* NiAs-type titanium arsenide (P6$_{3}$/mmc): r²SCAN resistivity times mean free path, ρλ (in the basal plane) 17.84 10⁻¹⁶ Ω m², resistivity times mean free path, ρλ (along c) 9.020 10⁻¹⁶ Ω m²
* SrNi2Zn3 (P6/mmm): GGA-PBEsol resistivity times mean free path, ρλ (in the basal plane) 13.10 10⁻¹⁶ Ω m², resistivity times mean free path, ρλ (along c) 6.580 10⁻¹⁶ Ω m², Poisson's ratio (Hill average) 0.296, longitudinal speed of sound in a polycrystal 4.643 km/s, transverse speed of sound in a polycrystal 2.498 km/s, elastic Debye temperature 329.2 K
* PtAu (P63/mmc): r²SCAN resistivity times mean free path, ρλ (in the basal plane) 7.388 10⁻¹⁶ Ω m², resistivity times mean free path, ρλ (along c) 12.80 10⁻¹⁶ Ω m², energy relative to the CuPt type structure 15.56 meV/atom
* CsCl-type ruthenium aluminide, -4.5% uniaxial strain along [111]: WC resistivity times mean free path, ρλ (in the basal plane) 5.553 10⁻¹⁶ Ω m², resistivity times mean free path, ρλ (along c) 5.517 10⁻¹⁶ Ω m²
* alpha-titanium: r²SCAN resistivity times mean free path, ρλ (in the basal plane) 13.08 10⁻¹⁶ Ω m², resistivity times mean free path, ρλ (along c) 10.50 10⁻¹⁶ Ω m²
* CdLaZnIn₂ (I4mm, #107): GGA-PBEsol resistivity times mean free path, ρλ (in the basal plane) 20.45 10⁻¹⁶ Ω m², resistivity times mean free path, ρλ (along c) 47.39 10⁻¹⁶ Ω m², Poisson's ratio (Hill average) 0.269, longitudinal speed of sound in a polycrystal 3.865 km/s, transverse speed of sound in a polycrystal 2.174 km/s, elastic Debye temperature 251.3 K
* zirconium gallium carbide Zr$_{2}$GaC (R3m): N12 resistivity times mean free path, ρλ (in the basal plane) 13.52 10⁻¹⁶ Ω m², resistivity times mean free path, ρλ (along c) 62.74 10⁻¹⁶ Ω m²
* MgLu2Zn (P4/mmm), on the lattice of MgLa2Zn: r²SCAN resistivity times mean free path, ρλ (in the basal plane) 14.42 10⁻¹⁶ Ω m², resistivity times mean free path, ρλ (along c) 17.06 10⁻¹⁶ Ω m²
* Sc2PC (R-3m): GGA-PBEsol resistivity times mean free path, ρλ (in the basal plane) 10.39 10⁻¹⁶ Ω m², Poisson's ratio (Hill average) 0.286, longitudinal speed of sound in a polycrystal 7.557 km/s, transverse speed of sound in a polycrystal 4.139 km/s, elastic Debye temperature 556.5 K
* MoNiGa (I4mm), on the lattice of TaNiGa: r2SCAN+rVV10 resistivity times mean free path, ρλ (in the basal plane) 8.920 10⁻¹⁶ Ω m², resistivity times mean free path, ρλ (along c) 14.89 10⁻¹⁶ Ω m²
* Nb-Rh-Al compound NbRh$_{2}$Al (P4/mmm): r²SCAN resistivity times mean free path, ρλ (in the basal plane) 8.299 10⁻¹⁶ Ω m², resistivity times mean free path, ρλ (along c) 8.636 10⁻¹⁶ Ω m²
* Ca-Y compound CaY$_{3}$ (P4/mmm): r²SCAN resistivity times mean free path, ρλ (in the basal plane) 18.63 10⁻¹⁶ Ω m², resistivity times mean free path, ρλ (along c) 18.65 10⁻¹⁶ Ω m², energy relative to the P-6m2 structure 34.31 meV/atom
* Nb-Al compound NbAl (P6$_{3}$/mmc): GGA-PBEsol resistivity times mean free path, ρλ (in the basal plane) 8.206 10⁻¹⁶ Ω m², resistivity times mean free path, ρλ (along c) 17.79 10⁻¹⁶ Ω m²
* calcium palladium telluride CaPdTe (P-6m2), on the lattice of SrPdTe: r²SCAN resistivity times mean free path, ρλ (in the basal plane) 70.86 10⁻¹⁶ Ω m², resistivity times mean free path, ρλ (along c) 71.97 10⁻¹⁶ Ω m²
* Mo-Al compound MoAl$_{2}$ (P4/mmm): r²SCAN resistivity times mean free path, ρλ (in the basal plane) 15.00 10⁻¹⁶ Ω m², resistivity times mean free path, ρλ (along c) 16.97 10⁻¹⁶ Ω m²
* calcium platinum boride CaPt$_{3}$B (P-6m2): GGA-PBEsol resistivity times mean free path, ρλ (in the basal plane) 27.12 10⁻¹⁶ Ω m², resistivity times mean free path, ρλ (along c) 25.31 10⁻¹⁶ Ω m², Poisson's ratio (Hill average) 0.344
* fluorite-type cobalt disilicide (Fm-3m), +1% biaxial strain in the (001) plane: r²SCAN resistivity times mean free path, ρλ (in the basal plane) 9.262 10⁻¹⁶ Ω m², resistivity times mean free path, ρλ (along c) 9.728 10⁻¹⁶ Ω m², energy relative to the unstrained cell 1.752 meV/atom, mean in-plane stress, positive in tension 2.297 GPa
* tantalum nickel phosphide TaNiP (P6$_{3}$/mmc): GGA-PBEsol resistivity times mean free path, ρλ (in the basal plane) 22.29 10⁻¹⁶ Ω m², resistivity times mean free path, ρλ (along c) 29.98 10⁻¹⁶ Ω m², Poisson's ratio (Hill average) 0.321, longitudinal speed of sound in a polycrystal 5.719 km/s, transverse speed of sound in a polycrystal 2.934 km/s, elastic Debye temperature 415.2 K
* Sc-Ag-Al compound Sc$_{2}$AgAl (P4/mmm), on the lattice of Sc2CuAl: GGA-PBEsol resistivity times mean free path, ρλ (in the basal plane) 17.30 10⁻¹⁶ Ω m², resistivity times mean free path, ρλ (along c) 10.80 10⁻¹⁶ Ω m²
* zirconium indium sulfide Zr$_{2}$InS (R3m): r²SCAN resistivity times mean free path, ρλ (in the basal plane) 13.09 10⁻¹⁶ Ω m², resistivity times mean free path, ρλ (along c) 43.22 10⁻¹⁶ Ω m²
* IrPd (P-6m2): r²SCAN resistivity times mean free path, ρλ (in the basal plane) 5.995 10⁻¹⁶ Ω m², resistivity times mean free path, ρλ (along c) 3.902 10⁻¹⁶ Ω m²
* Rh-Zn compound Rh$_{3}$Zn (P4/mmm), on the lattice of Cu3Zn: r²SCAN resistivity times mean free path, ρλ (in the basal plane) 5.710 10⁻¹⁶ Ω m², resistivity times mean free path, ρλ (along c) 8.331 10⁻¹⁶ Ω m²
* Hf-Zn-Ga compound HfZnGa$_{2}$ (P4/mmm), on the lattice of TiZnGa2: r²SCAN resistivity times mean free path, ρλ (in the basal plane) 13.66 10⁻¹⁶ Ω m², resistivity times mean free path, ρλ (along c) 12.80 10⁻¹⁶ Ω m²
* Ca-Nb-Ir compound CaNb$_{2}$Ir$_{2}$ (I4/mmm): GGA-PBEsol resistivity times mean free path, ρλ (in the basal plane) 17.87 10⁻¹⁶ Ω m², resistivity times mean free path, ρλ (along c) 15.76 10⁻¹⁶ Ω m², Poisson's ratio (Hill average) 0.349, longitudinal speed of sound in a polycrystal 4.803 km/s, transverse speed of sound in a polycrystal 2.312 km/s, elastic Debye temperature 284.1 K
* bct indium: DFT-LDA resistivity times mean free path, ρλ (in the basal plane) 7.142 10⁻¹⁶ Ω m², resistivity times mean free path, ρλ (along c) 6.824 10⁻¹⁶ Ω m²
* Ta (Im-3m), -1% uniaxial strain along [001]: GGA-PBEsol resistivity times mean free path, ρλ (in the basal plane) 4.171 10⁻¹⁶ Ω m², resistivity times mean free path, ρλ (along c) 3.994 10⁻¹⁶ Ω m², energy relative to the unstrained cell 0.931 meV/atom, uniaxial stress, positive in tension -1.597 GPa
* strontium ruthenium silicide SrRu$_{2}$Si$_{2}$ (I4/mmm): GGA-PBEsol resistivity times mean free path, ρλ (in the basal plane) 21.57 10⁻¹⁶ Ω m², resistivity times mean free path, ρλ (along c) 27.08 10⁻¹⁶ Ω m², Poisson's ratio (Hill average) 0.204, longitudinal speed of sound in a polycrystal 5.333 km/s, transverse speed of sound in a polycrystal 3.253 km/s, elastic Debye temperature 410.2 K
* Sr-Pt-Zn compound SrPtZn$_{2}$ (R3m): GGA-PBEsol resistivity times mean free path, ρλ (in the basal plane) 10.95 10⁻¹⁶ Ω m², Poisson's ratio (Hill average) 0.327, longitudinal speed of sound in a polycrystal 3.496 km/s, transverse speed of sound in a polycrystal 1.773 km/s, elastic Debye temperature 211.3 K
* YScAsTe (R3m): r²SCAN resistivity times mean free path, ρλ (in the basal plane) 17.25 10⁻¹⁶ Ω m², resistivity times mean free path, ρλ (along c) 71.56 10⁻¹⁶ Ω m²
* LaCuRhGe2 (I-4m2): GGA-PBEsol resistivity times mean free path, ρλ (in the basal plane) 13.77 10⁻¹⁶ Ω m², resistivity times mean free path, ρλ (along c) 9.928 10⁻¹⁶ Ω m², Poisson's ratio (Hill average) 0.346, longitudinal speed of sound in a polycrystal 4.548 km/s, transverse speed of sound in a polycrystal 2.207 km/s, elastic Debye temperature 281.5 K
* yttrium silver phosphide YAgP (P-6m2): r²SCAN resistivity times mean free path, ρλ (in the basal plane) 16.49 10⁻¹⁶ Ω m², resistivity times mean free path, ρλ (along c) 15.41 10⁻¹⁶ Ω m²
* barium gold antimonide Ba$_{2}$AuSb (P4/mmm): r²SCAN resistivity times mean free path, ρλ (in the basal plane) 87.74 10⁻¹⁶ Ω m², resistivity times mean free path, ρλ (along c) 20.52 10⁻¹⁶ Ω m²